Calculated properties

When a neutral Ti-on-Zr antisite in Ti2Zr3Al (R32) (24-atom cell, from the pure elements) is calculated with PBEsol, the E_f is -0.1 eV.
When a neutral Cu interstitial in Nb2AsP (Imm2) (36-atom cell, from the pure elements) is calculated with LDA (remark: doubtful: it includes the strain energy of another functional's geometry), the E_f is 1.3 eV.
When a neutral Cd interstitial in HCdOCl (P63mc) (32-atom cell, from the pure elements) is calculated with r2SCAN (remark: doubtful: it includes the strain energy of another functional's geometry), the E_f is 2.6 eV.
We ran PBE on a Ni_Pt^{0} center in L12 NiPt3 (#221) (Pt-rich environment, 32 atoms per supercell) and found that its E_f is 0.4 eV.
When a neutral Sb-on-In antisite (next to 3 P and 1 Sb) in In2PSb (P3m1) (36-atom cell, from the pure elements) is calculated with PET-OMAD-S (machine-learned potential), the E_f is 1.3 eV.
When a neutral N interstitial in RhAl2 (P4/mmm) (24-atom cell, Al-rich) is calculated with PBE, the E_f is -0.9 eV.
We ran PBE on a neutral Sn-on-Si antisite (site 3 of 4) in SnGeSi4N8 (Pm) (28-atom cell, from the pure elements) and found that its E_f is 4.0 eV.
When a neutral Te vacancy (next to 2 Cd and 2 Mg) in Mg2CdHgTe4 (P1) (32-atom cell, from the pure elements) is calculated with PET-OMat-S (machine-learned potential), the E_f is 2.8 eV.
We ran r2SCAN on a neutral Ru vacancy in ThCr2Si2-type BaRu2As2 (I4/mmm) (25-atom cell, from the pure elements) (remark: doubtful: it includes the strain energy of another functional's geometry) and found that its E_f is 1.2 eV.
When a neutral Ge vacancy (site 1 of 2) in MgZnGe2O6 (R3) (40-atom cell, from the pure elements) is calculated with PBEsol, the E_f is 10.6 eV.
We ran PBE on a Ga_Al^{0} center (site 3 of 4) in rhombohedral ordered Ga0.2Al0.8As0.8Sb0.2 (#160) (40-atom cell, chemical potentials of the pure elements) (remark: doubtful: it includes the strain energy of another functional's geometry) and found that its E_f is 0.3 eV.
When a v_Sr^{0} center in MgCu2-type Al2Sr (Al-rich environment, 24 atoms per supercell) is calculated with PET-OMat-S (machine-learned potential), the E_f is 1.3 eV.
We ran SevenNet-0 (machine-learned potential) on a neutral Mg-on-Sn antisite in Mg2SnSiO6 (R3) (40-atom cell, from the pure elements) and found that its E_f is 0.7 eV.
When a H_i^{0} center in hexagonal Ni2SbTe2 (#194) (30-atom cell, chemical potentials of the pure elements) is calculated with LDA (remark: doubtful: it includes the strain energy of another functional's geometry), the E_f is 0.2 eV.
We ran r2SCAN on a v_O^{0} center (site 1 of 3) in orthorhombic titanium dioxide (TiO2) (#20) (O-rich environment, 36 atoms per supercell) and found that its E_f is 6.2 eV.
We ran Tersoff (force field) on a Ge_i^{0} center in 4H-germanium (32-atom cell, chemical potentials of the pure elements) and found that its E_f is 3.9 eV.
We ran r2SCAN on a v_Cu^{0} center in cubic AlGaCu (#216) (24-atom cell, chemical potentials of the pure elements) and found that its E_f is 1.3 eV.
We ran SCAN on a neutral Rb vacancy in RbAuSe (Cmcm) (under +1.6% of biaxial strain in the (100) plane, 24-atom cell, from the pure elements) (remark: doubtful: it includes the strain energy of another functional's geometry) and found that its E_f is 3.1 eV.
We ran PW91 on a Pb_Se^{0} center in clausthalite (lead selenide) (Se-rich environment, 32 atoms per supercell) (remark: doubtful) and found that its E_f is 3.9 eV.
We ran r²SCAN+SOC on a v_Si^{0} center (site 6 of 7) in triclinic SnGe4Si7 (#1) (24-atom cell, chemical potentials of the pure elements) (remark: doubtful: it includes the strain energy of another functional's geometry) and found that its E_f is 2.0 eV.
When an O_i^{0} center in gahnite (zinc aluminate) (28-atom cell, chemical potentials of the pure elements) is calculated with PBEsol, the E_f is 2.8 eV.
We ran PBE+D3(BJ) on a neutral F interstitial in HfTe2 (P-3m1) (27-atom cell, Hf-rich) and found that its E_f is -2.0 eV.
When a N_i^{0} center in trigonal TiHf2C3 (#164) (24-atom cell, chemical potentials of the pure elements) is calculated with r2SCAN, the E_f is 3.3 eV.
When a Te_S^{0} center in trigonal Cd3SSeTe (#156) (24-atom cell, chemical potentials of the pure elements) is calculated with r2SCAN (remark: doubtful: it includes the strain energy of another functional's geometry), the E_f is 0.3 eV.